{"compound": "Hf8C3N4", "space_group": "#12", "system": "C-site Ge (site 1 of 2), substitution level 1/6", "method": "rev-vdW-DF2", "remark": "doubtful: it includes the strain energy of another functional's geometry", "substitution energy E_sub [eV]": 4.69}
{"compound": "Pb5S2SeTe2", "space_group": "#5", "system": "S-site Br (site 1 of 2), substitution level 1/6", "method": "SOGGA11", "remark": "doubtful: it includes the strain energy of another functional's geometry", "substitution energy E_sub [eV]": 0.49}
{"compound": "Ag3BiSe4", "space_group": "C2/m", "system": "S substituting for Se (next to 4 Ag and 2 Bi), 1 in 16", "method": "hybrid DFT (HSE06)", "remark": "doubtful: it includes the strain energy of another functional's geometry", "substitution energy E_sub [eV]": 0.24}
{"compound": "AgHg2BS4", "space_group": "#31", "system": "S-site Cl (site 3 of 3), substitution level 1/16", "method": "DFT (r2SCAN)", "substitution energy E_sub [eV]": 0.51}
{"compound": "Heusler TiPd2Al", "space_group": "#225", "system": "Ti-site Sc, substitution level 1/8", "method": "r2SCAN+D3(BJ)-ATM+SOC", "substitution energy E_sub [eV]": -0.92}
{"compound": "Ba2RuFeO6", "space_group": "#225", "system": "Fe-site Os, substitution level 1/4", "method": "DFT (r2SCAN)", "remark": "not the ground state; doubtful: it includes the strain energy of another functional's geometry", "substitution energy E_sub [eV]": 1.72}
{"compound": "Mg15Sc", "space_group": "#187", "system": "Mg-site Zn (site 3 of 5), substitution level 1/45", "method": "DFT (PBEsol)", "substitution energy E_sub [eV]": -0.04}
{"compound": "Pt2In3", "space_group": "#164", "system": "Pt-site Pd, substitution level 1/18", "method": "r2SCAN+SOC", "remark": "doubtful: it includes the strain energy of another functional's geometry", "substitution energy E_sub [eV]": 0.01}